Calculated properties

a 4-layer stack of WS2 in AbA BcB CaC AcA stacking, sites lettered from the bottom, anions in capitals
functional: r²SCAN+rVV10
remark: not checked against measurements
zone-center VBM energy with the top-side vacuum level set to zero: -5.378 eV
wavefunction weight on layer 1 from the bottom at the valence band edge E_v: 6 %
wavefunction weight on layer 2 from the bottom at the valence band edge E_v: 34 %
wavefunction weight on layer 3 from the bottom at the valence band edge E_v: 46 %
wavefunction weight on layer 4 from the bottom at the valence band edge E_v: 14 %
CBM at K vs. vacuum (top surface): -4.097 eV

a stack of MoSe2, WSe2 and MoSe2 (bottom to top) in AbA BcB CbC stacking, sites lettered from the bottom, anions in capitals, strained to a common lattice
functional: rev-vdW-DF2 with spin-orbit coupling
remark: not checked against measurements
vacuum-aligned VBM at K (upper-side vacuum): -5.137 eV
wavefunction weight on layer 1 from the bottom at the valence band edge E_v: 1 %
wavefunction weight on layer 2 from the bottom at the valence band edge E_v: 97 %
wavefunction weight on layer 3 from the bottom at the valence band edge E_v: 2 %
E_CBM at wave vector 0.56 × ΓK w.r.t. the vacuum above the top surface: -4.220 eV
wavefunction weight on layer 1 from the bottom at the conduction band edge E_c: 39 %

bilayer heterostructure of H-WSTe atop WSe2 (stacking sequence AbA BaB, S-W-Te with S at the interface), anion positions in capital letters, lowest plane first, strained to remove the lattice mismatch
functional: rev-vdW-DF2
remark: not checked against measurements
valence band maximum with respect to the top-surface vacuum level: -3.863 eV
conduction band edge with respect to the vacuum level above the slab: -3.269 eV

4-layer stack of H-MoTe2 in AbA BaB AcA CaC stacking, sites labeled bottom to top, uppercase for anions and lowercase for cations
functional: optB86b-vdW
remark: not checked against measurements
valence band maximum with respect to the top-surface vacuum level: -4.975 eV
conduction band edge with respect to the vacuum level above the slab: -4.150 eV

3R-stacked bilayer MoS2 (AbA BcB), +4% in-plane biaxial strain, sites labeled bottom to top, uppercase for anions and lowercase for cations
functional: rev-vdW-DF2 with spin-orbit coupling
remark: not checked against measurements
zone-center VBM energy with the top-side vacuum level set to zero: -5.530 eV
wavefunction weight on layer 1 from the bottom at the valence band edge E_v: 45 %
wavefunction weight on layer 2 from the bottom at the valence band edge E_v: 55 %
CBM at K vs. vacuum (top surface): -5.096 eV
wavefunction weight on layer 1 from the bottom at the conduction band edge E_c: 100 %
wavefunction weight on layer 2 from the bottom at the conduction band edge E_c: 0.00 %

4-layer stack of InSe in AbbA CaaC AbbA BaaB stacking, sites labeled bottom to top, uppercase for anions and lowercase for cations
functional: optB86b-vdW
remark: not checked against measurements
valence band maximum with respect to the top-surface vacuum level: -5.612 eV
conduction band edge with respect to the vacuum level above the slab: -4.931 eV

3R-stacked bilayer MoSe2 (AbA BcB), compressive normal stress of 8 GPa across the layers, letters run bottom to top, capital letters denote anions
functional: LDA
remark: not checked against measurements
valence band maximum with respect to the top-surface vacuum level: -4.810 eV
conduction band edge with respect to the vacuum level above the slab: -4.262 eV

stack of MoS2, MoS2 and WS2 (bottom to top) in AbA BaB CbC stacking, anion positions in capital letters, lowest plane first, strained to remove the lattice mismatch
functional: optB86b-vdW
remark: not checked against measurements
valence band maximum with respect to the top-surface vacuum level: -5.466 eV
conduction band edge with respect to the vacuum level above the slab: -4.346 eV

7-layer WSe2 slab with the stacking sequence AbA-BcB-CaC-AbA-BcB-CaC-AbA, sites labeled bottom to top, uppercase for anions and lowercase for cations
functional: LDA
remark: not checked against measurements
valence band maximum with respect to the top-surface vacuum level: -5.162 eV
conduction band edge with respect to the vacuum level above the slab: -4.371 eV

a parallel bilayer of BN in Ab Bc stacking, under a vertical pressure of 1 GPa, sites lettered from the bottom, anions in capitals
functional: HSE06 on r²SCAN+rVV10 geometries
remark: not checked against measurements
vacuum-aligned VBM at K (upper-side vacuum): -6.496 eV
wavefunction weight on layer 1 from the bottom at the valence band edge E_v: 100 %
wavefunction weight on layer 2 from the bottom at the valence band edge E_v: 0.00 %

bilayer α-In2Se3 with oppositely polarized layers (tetrahedral sides inward) in AcBbA BcCaB registry, -1% in-plane biaxial strain, sites labeled bottom to top, uppercase for anions and lowercase for cations
functional: rev-vdW-DF2 with spin-orbit coupling
remark: not checked against measurements; a layer's own planes slip at some shifts, so it may keep its form only by symmetry
zone-center VBM energy with the top-side vacuum level set to zero: -6.342 eV
wavefunction weight on layer 1 from the bottom at the valence band edge E_v: 0.00 %
wavefunction weight on layer 2 from the bottom at the valence band edge E_v: 100 %
zone-center conduction-band minimum (CBM) measured from the upper-surface vacuum level: -5.931 eV
wavefunction weight on layer 1 from the bottom at the conduction band edge E_c: 49 %
wavefunction weight on layer 2 from the bottom at the conduction band edge E_c: 51 %

α-In2Se3-like monolayer Ga2Se3, biaxial strain of +4%, optimized from a polar starting geometry, lower metal four-coordinate and upper metal six-coordinate
functional: HSE06 on r²SCAN+rVV10 geometries
remark: not checked against measurements; another form is lower than the polar one
valence band maximum at 0.38 of the way from Γ to M relative to the upper vacuum level: -6.884 eV
zone-center conduction-band minimum (CBM) measured from the upper-surface vacuum level: -5.362 eV

bilayer of MoSSe (S-Mo-Se from the bottom) in AbA CbC stacking, sites labeled bottom to top, uppercase for anions and lowercase for cations
functional: optB86b-vdW
remark: not checked against measurements
valence band maximum with respect to the top-surface vacuum level: -4.725 eV
conduction band edge with respect to the vacuum level above the slab: -3.791 eV

CuInP2S6 (monolayer, structure type CuInP2S6), biaxial strain ε = -1%, optimized from a polar starting geometry, P↑
functional: r²SCAN+rVV10
remark: not checked against measurements
zone-center VBM energy with the top-side vacuum level set to zero: -5.935 eV
zone-center conduction-band minimum (CBM) measured from the upper-surface vacuum level: -3.772 eV

two-layer SnSe2 with antiparallel alignment and atomic planes ordered AbC AcB from bottom to top, compressive normal stress of 8 GPa across the layers, letters run bottom to top, capital letters denote anions
functional: r²SCAN+rVV10
remark: not checked against measurements
valence band maximum with respect to the top-side vacuum level, at 0.39 of the Γ→K distance: -5.989 eV
wavefunction weight on layer 1 from the bottom at the valence band edge E_v: 51 %
wavefunction weight on layer 2 from the bottom at the valence band edge E_v: 49 %
conduction band minimum at M relative to the top vacuum level: -5.243 eV
wavefunction weight on layer 1 from the bottom at the conduction band edge E_c: 28 %
wavefunction weight on layer 2 from the bottom at the conduction band edge E_c: 72 %

AbC AcB structure of the antiparallel (AP) bilayer with PtSe2 above SnS2, anion positions in capital letters, lowest plane first, strained to remove the lattice mismatch
functional: HSE06 on r²SCAN+rVV10 geometries
remark: not checked against measurements
zone-center VBM energy with the top-side vacuum level set to zero: -6.057 eV
wavefunction weight on layer 1 from the bottom at the valence band edge E_v: 0.00 %
wavefunction weight on layer 2 from the bottom at the valence band edge E_v: 100 %
conduction band minimum at M relative to the top vacuum level: -4.944 eV
wavefunction weight on layer 1 from the bottom at the conduction band edge E_c: 96 %
wavefunction weight on layer 2 from the bottom at the conduction band edge E_c: 4 %

bilayer of WSSe (S-W-Se from the bottom) on MoSSe (Se-Mo-S from the bottom) in AbA CbC stacking, anion positions in capital letters, lowest plane first, strained to remove the lattice mismatch
functional: rev-vdW-DF2 with spin-orbit coupling
remark: not checked against measurements
zone-center VBM energy with the top-side vacuum level set to zero: -4.783 eV
wavefunction weight on layer 1 from the bottom at the valence band edge E_v: 45 %
wavefunction weight on layer 2 from the bottom at the valence band edge E_v: 55 %
CBM at K vs. vacuum (top surface): -3.853 eV
wavefunction weight on layer 1 from the bottom at the conduction band edge E_c: 100 %
wavefunction weight on layer 2 from the bottom at the conduction band edge E_c: 0.00 %

antiparallel bilayer of GaS in AbbA CbbC stacking, sites labeled bottom to top, uppercase for anions and lowercase for cations
functional: LDA
remark: not checked against measurements
valence band maximum with respect to the top-surface vacuum level: -6.053 eV
conduction band edge with respect to the vacuum level above the slab: -4.081 eV

two-layer PtSe2 with antiparallel alignment and atomic planes ordered AbC AcB from bottom to top, compressive normal stress of 2 GPa across the layers, letters run bottom to top, capital letters denote anions
functional: HSE06 on r²SCAN+rVV10 geometries
remark: not checked against measurements
valence band maximum with respect to the top-side vacuum level, at 0.21 of the Γ→K distance: -5.349 eV
wavefunction weight on layer 1 from the bottom at the valence band edge E_v: 52 %
wavefunction weight on layer 2 from the bottom at the valence band edge E_v: 48 %
conduction band edge at a fraction 0.50 of the Γ→M path, referenced to the vacuum level above the slab: -4.334 eV
wavefunction weight on layer 1 from the bottom at the conduction band edge E_c: 45 %
wavefunction weight on layer 2 from the bottom at the conduction band edge E_c: 55 %

3-layer stack of GaSe in AbbA BccB CbbC stacking, sites labeled bottom to top, uppercase for anions and lowercase for cations
functional: LDA
remark: not checked against measurements
valence band maximum with respect to the top-surface vacuum level: -5.445 eV
conduction band edge with respect to the vacuum level above the slab: -4.108 eV